Formula; Space group; Theory; Result
Ta2Rh2Pt; C2/m; r²SCAN; "DOS(EF) (with SOC) 0.63 per eV per atom; cohesive energy with SOC 6.71 eV/atom"
Li₄Pt intermetallic; I4/m; r²SCAN; "DOS(EF) (with SOC) 0.27 per eV per atom; cohesive energy with SOC 2.62 eV/atom"
MgCoIrGa; F-43m; r²SCAN; DOS(EF) (with SOC) 0.25 per eV per atom
Hf₄ON; I4₁md; r²SCAN; "DOS(EF) (with SOC) 0.38 per eV per atom; cohesive energy with SOC 6.86 eV/atom"
YNi₂IrB (yttrium nickel iridium boride); P4/mmm; r²SCAN; "DOS(EF) (with SOC) 0.32 per eV per atom; cohesive energy with SOC 5.67 eV/atom"
PdAu₃Zn₄ intermetallic; Pmma; r²SCAN; DOS(EF) (with SOC) 0.27 per eV per atom
PaSi₂ (protactinium silicide); P6/mmm; r²SCAN; DOS(EF) (with SOC) 0.99 per eV per atom
LiWPt₆ intermetallic; P4/mmm; r²SCAN; "DOS(EF) (with SOC) 0.56 per eV per atom; cohesive energy with SOC 5.38 eV/atom"
ScPd₂Au₆ intermetallic; C2/m; r²SCAN; DOS(EF) (with SOC) 0.31 per eV per atom
La₆In₂Sb (lanthanum indium antimonide); P6̄2m; r²SCAN; DOS(EF) (with SOC) 0.84 per eV per atom
Cr₂Rh₃Ir₃ intermetallic; Pmmm; r²SCAN; "DOS(EF) (with SOC) 0.88 per eV per atom; cohesive energy with SOC 5.44 eV/atom"
La₃PtAu₃ intermetallic; C2/m; r²SCAN; DOS(EF) (with SOC) 0.61 per eV per atom